Simulation summary

crystal & symmetry & method & result \\
\hline
Sc2Ni3Ga9 & C2/c & r²SCAN & average volume per atom 14.9 Å^3/atom \\
IrV$_3$Zr$_2$ & R$\bar{3}$m, #166 & r²SCAN & C11 271 GPa; C12 127 GPa; C13 148 GPa; C33 308 GPa; C44 84.0 GPa; C14 12.9 GPa \\
BaCa$_8$Sr$_3$ & Cm, #8 & r²SCAN & mean Bader atomic volume of barium 45.6 Å^3; mean Bader atomic volume of strontium 36.7 Å^3; mean Bader atomic volume of calcium 51.6 Å^3 \\
As$_2$NaNbO$_7$ & P1, #1 & r²SCAN & number of electrons in occupied 2p states per O atom 4.9; oxygen 2p band centre (filled states only, valence band top at zero) -2.65 eV \\
Cl$_8$H$_2$HfK & P$\bar{1}$, #2 & r²SCAN+rVV10 & in-plane electron effective mass 12 m₀; m$_e$* (DOS) 8.8 m₀; N$_C$ (300 K) 6.5e+20 per cm³; E(next same-spin CB) − E(lowest CB) 3.57 eV; energy of the opposite-spin conduction band minimum above the CBM 3.57 eV; hole effective mass m$_h$* 10 m₀ \\
Al$_2$CaS$_4$ & Pnma, #62 & r²SCAN & average volume per atom 21.6 Å^3/atom \\
MgAlGe & Pnma & r²SCAN & bulk modulus B$_0$ 67 GPa \\
CuFeNiPt & I$\bar{4}$m2, #119 & r²SCAN & number of electrons in occupied 3d states per Cu atom 9.7; centre of gravity of the occupied Cu 3d states with respect to the Fermi energy -2.89 eV \\